Mo(CH2CHCH2)2(a) → Mo(CH2CHCH2)(CH2CHCH)(a) + H(a) on the Mo(110) facet was studied in optB88-vdW//rev-vdW-DF2 (remark: the same calculation in rev-vdW-DF2 missed its lab check), where its Ea from the adsorbed reactant equals 0.65 eV.

atomic B adsorbed on Ru(0001) was studied in rev-vdW-DF2, where its q_ads (Bader) equals 0.01 e, its change in work function due to adsorption of one adsorbate per 1.02 nm² equals 0.08 eV and its highest harmonic vibrational frequency of the adsorbate equals 554 1/cm.

Within r2SCAN+rVV10, a neutral Sn atom on Si's site in Si(001)-(2×1):Cl (2.36 nm² cell) (remark: this method missed its lab check) is found to have a layer-9-to-top-layer segregation energy, negative values favour segregation of -0.10 eV, an energy change on moving the atom from the ninth to the second layer of -0.11 eV, a segregation energy from the ninth to the third atomic layer (between the dimer rows), negative if favourable of -0.22 eV, an energy change on moving the atom from the ninth to the third layer, beneath a dimer row of 0.04 eV, a segregation energy to the 4th atomic layer from the 9th, between the dimer rows (negative = energetically favored) of -0.19 eV and a segregation energy from layer 9 to layer 4 (beneath a dimer row), negative if favorable of 0.13 eV.

Within HSE06 on r2SCAN geometries, Mg substituting for Ga at a c-type threading screw dislocation (TSD) in gallium nitride (No. 186) (Burgers vector [0001], line along [0001], lowest core structure found, one defect per 10.4 Å of line) (remark: the same calculation in r2SCAN missed its lab check in Si) is found to have a defect–dislocation binding energy at midgap EF, q = 0 at the core and q = -1 in the bulk, positive for attraction of 0.83 eV, a binding energy to the dislocation in charge state 0 (positive = attractive) of 2.33 eV and a binding energy to the dislocation in charge state -1 (positive = attractive) of 0.73 eV.

the rutile polymorph of TiO2 ((111) film strained 50% of the way to the lattice of MoO2, space group C2/c, the ideal rutile cell's axes a ≤ b, single domain at 0 K and fixed strain) was studied in DFT-PBEsol (remark: the same calculation in r2SCAN+rVV10 missed its lab check; undoped rutile TiO2 comes out much too soft), where its directionally averaged static relative permittivity εr equals 199, its static εr perpendicular to the film surface equals 232, its total (electronic + ionic) dielectric constant along a equals 128, its static dielectric constant along b equals 128 and its static relative permittivity along the c axis equals 341.

An In atom (bonded to 4 O; to 5 O without the defect; 2.49 Å from the defect) at an O vacancy (charge +2; the missing O was bonded to 3 In and 1 Ga; nearest metals Ga at 1.6 Å, In at 2.1 Å, In at 2.5 Å, In at 2.8 Å and In at 3.3 Å) in a-InGaZnO (In:Ga:Zn = 4:1:1) was studied in DFT (r2SCAN) (remark: not checked against measurements; a learned potential made the glass; without the cell's charged background, about 0.2 eV higher per unit of positive charge; with the core hole its sign may differ), where its initial-state contribution to the In 1s binding energy shift from the average over In atoms in the defect-free film equals 0.53 eV and its initial-state indium 1s core-electron binding energy minus that of the same atom without the defect equals 0.36 eV.

The Zn_Zr defect in m-zirconia (charge -2, no free-carrier scattering, 1e20 defects/cm³, averaged over directions) was studied in r2SCAN + T-matrix and Boltzmann transport (remark: this method missed its lab check on dopants that give free carriers; the defect's scattering is probably a little low; the host's anharmonic force constants fit less well than usual), where its lattice thermal conductivity κL at 300 K including only the force-constant perturbation of the defect equals 8.30 W/(m K).

wurtzite Al0.75Sc0.25N with Hf on 6.25% of the cation sites and compensating vacancies on 2.08% of the cation sites ((0001) film at -2% biaxial strain, one quasi-random Al32Sc12Hf3N48 cell) was studied in DFT (r2SCAN) (remark: not checked against measurements), where its longitudinal bulk acoustic wave velocity along the c axis, open circuit equals 8.45 km s⁻¹.

F atom adsorbed on the amorphous Al2O3 surface at 7.2 OH/nm² (coverage 0.90 per nm²) was studied in RPBE-D3//r2SCAN+rVV10 (remark: not checked against measurements; one small patch, and a learned potential made the glass; the surface is metastable, as it has a lower form; a bond of the surface opens), where its adsorbate binding energy Eb (more negative = stronger binding) equals -2.52 eV and its binding energy relative to ½ F2 (negative = more stable than ½ F2) equals -1.54 eV.

An N atom (bonded to 2 C and Ta, and to Zn of the surface) of intact adsorbed Ta(NMe2)5 on bare amorphous InGaZnO4 (coverage 0.86 per nm²) was studied in PBEsol ΔSCF on r2SCAN+rVV10 geometries (remark: its lab check passed, but had no case like this; one small patch, and a learned potential made the glass; partly dissociated, with a bond stretched by over 18%; at best metastable, as a reacted form is lower; a bond of the surface opens), where its binding energy Eb of the nitrogen 1s level with respect to the vacuum level of the surface without adsorbates (calibrated to one measured line) equals 403.82 eV.

amorphous In-Ga-Zn oxide (In:Ga:Zn = 2:1:1) (defect-free, quenched sample 7) was studied in LAK ΔSCF on r2SCAN geometries (remark: such values missed their lab check; a learned potential made the glass), where its change in the mean O 1s − In 3d binding energy difference relative to crystalline In2O3 equals 0.00 eV, its Δ[EB(O 1s) − EB(Ga 2p)] (mean binding energies, relative to crystalline β-Ga2O3) equals -0.36 eV and its change in the mean O 1s − Zn 2p binding energy difference relative to crystalline ZnO equals -0.36 eV.

single Na atom on unsupported graphene with one V_C point defect was studied in rev-vdW-DF2 on r2SCAN+rVV10 geometries (remark: the same calculation in r2SCAN+rVV10 missed its lab check), where its E_sheet + E_free atom − E_sheet+atom at the most stable site equals 2.10 eV, its ΔETS for atom permeation, referenced to the gas-phase atom equals 3.65 eV, its energy at the most stable site relative to an adatom on the pristine sheet equals -1.39 eV and its energy of the penetration transition state referenced to the adatom on the pristine sheet equals 4.36 eV.

Within r2SCAN+rVV10, zinc blende AlN with Mg on 25% of the cation sites and Ta on 12.5% of the cation sites (stress-free, one quasi-random Al30Mg12Ta6N48 cell) (remark: the same calculation in HSE06 missed its lab check) is found to have a calculated Eg (counting any defect levels) of 1.5 eV.

Within ωB97M-V/SMD//B3LYP-D4 with 12 explicit outer waters, the aqueous [In(C4H4O6)(H2O)4]⁺ ion (octahedral, singlet, ligand bound by 1 alcohol O and 1 carboxyl O, protonated at alcohol O and carboxyl O; ligand, in any protonation state: L-tartrate) is found to have a total outer-water charge (IAO) of 0.33 e.

Within RPBE on rescaled PBEsol geometries, a free-standing (111) slab, 4.07 nm thick, of platinum (No. 225) (18 atomic layers) (remark: not checked against measurements) is found to have a formation energy per atom relative to the parent bulk crystal at 0 K of 0.061 eV atom⁻¹ and an excess energy normalized by the nominal surface area at 0 K of 1.27 J/m^2.

the gas-phase reaction Ru(chd)(CO)2 + Si(OH)(CH3)(OSiH3)2 → RuH(OSi(CH3)(OSiH3)2)(chd)(CO)2 (second reactant: a molecular model of a silanol beside a methyl; surface modeled: a low-k organosilicate; chd: 1,3-cyclohexadiene) was studied in transition-state theory with Eckart tunneling on ωB97M-V//ωB97X-D3(BJ) (remark: not checked against measurements; part of the path wasn't followed, so the barrier may be higher), where its log10 of the per-collision reaction probability at 100 °C in the high-pressure limit equals -15.9, its log10 of the per-collision reaction probability at 200 °C in the high-pressure limit equals -14.4, its log10 of the per-collision reaction probability at 300 °C in the high-pressure limit equals -13.3 and its log10 of the per-collision reaction probability at 400 °C in the high-pressure limit equals -12.5.

the reaction Cu(cyclo[CCH2CH2CHCHCH2CH2CH])* → Cu* + cyclo[CCH2CH2CHCHCH2CH2CH]* on Al-terminated θ-CuAl2(001) was studied in r2SCAN+rVV10//rev-vdW-DF2 (remark: this method puts whole depositions too far uphill; the surface itself rearranges), where its reaction energy for separately adsorbed reactants and products equals 0.00 eV.

Within DFT (r2SCAN), diffusion of the Ir vacancy along the Σ5 (310)[001] symmetric tilt grain boundary in CsCl-type IrAl (remark: not checked against measurements) is found to have a defect segregation energy, E_seg, from the IrAl bulk to the boundary (negative for attraction) of 0.61 eV.

Within scalar-relativistic MP2, a two-atom system of uncharged Na and La in free space (lowest electronic state found, spin-unrestricted) (remark: unlike r2SCAN's) is found to have a net unpaired electron count at an internuclear distance of 0.8 Å of 2 and a net unpaired electron count at an internuclear distance of 1.1 Å of 2.

Within collision-limit rate theory on ωB97M-V//ωB97X-D3(BJ), the gas-phase ligand exchange MoO2Br2 + Al(CH3)2Cl → MoO2BrCl + Al(CH3)2Br (remark: not checked against measurements; no saddle was found, and the real rate may be far lower) is found to have an upper limit to log₁₀ k at 100 °C (high-pressure limit, k in cm³ molecule⁻¹ s⁻¹) of -10.2, an upper limit to log₁₀ k at 200 °C (high-pressure limit, k in cm³ molecule⁻¹ s⁻¹) of -10.0, an upper limit to log₁₀ k at 300 °C (high-pressure limit, k in cm³ molecule⁻¹ s⁻¹) of -9.9 and an upper limit to log₁₀ k at 400 °C (high-pressure limit, k in cm³ molecule⁻¹ s⁻¹) of -9.8.

Within PBEsol on HSE06 geometries, N on O's site next to Sn on Si's site in alpha-quartz SiO2 (P3221) (charge 0, spin 1/2, about C1 symmetry, nucleus: Si with 3 O at 1.60 to 1.62 Å and 1 N at 1.71 Å, 1.71 Å from the atom with the most spin) (remark: the isotropic part lacks core polarization) is found to have an A_iso(²⁹Si) of 35.3 MHz and a ²⁹Si anisotropic hyperfine parameter b (with A∥ = a + 2b) of 0.83 MHz.

Within B2GP-PLYP-D3(BJ)//ωB97X-D3(BJ), the gas-phase dissociative ionization e⁻ + TaF → Ta + F⁺ + 2 e⁻ (remark: not checked against measurements; includes a large, rough spin-orbit shift; spin-contaminated; an atom's spin-orbit lowering may be too small) is found to have a 0 K thermochemical threshold energy of 23.24 eV.

a freestanding Hf0.5Zr0.5O2 membrane with (100) faces and 6 cation layers, derived from the polar oIII polymorph (Pca2_1) (polar axis c, Hf and Zr in alternate planes, at -1.5% biaxial strain, bare) was studied in LDA on r2SCAN+rVV10 geometries (remark: not checked against measurements), where its γ_surf (mean of both faces, relative to the equally strained crystal) equals 1.8 J/m^2, its energy with respect to strain-free monoclinic bulk (P21/c) equals 517.0 meV per cation, its bulk energy change from the unstrained monoclinic (P21/c) phase to the parent crystal at the slab's strain equals 41.3 meV per cation and its vacuum level on the side the polarization points toward minus that on the opposite side equals -0.17 eV.

A C atom (in C7H6O; bonded to H, O and C, and to Si of the surface) of reacted benzaldehyde (inserted into a surface Si-Si bond) on Si(100)-(2×1), with one OH and one H on each dimer, and every OH on the same side of the row (coverage 0.85 per nm²) was studied in PBEsol ΔSCF on r2SCAN+rVV10 geometries (remark: its lab check passed, but had no case like this; other products may be lower), where its binding energy Eb of the carbon 1s level with respect to the vacuum level of the surface without adsorbates (calibrated to one measured line) equals 290.19 eV.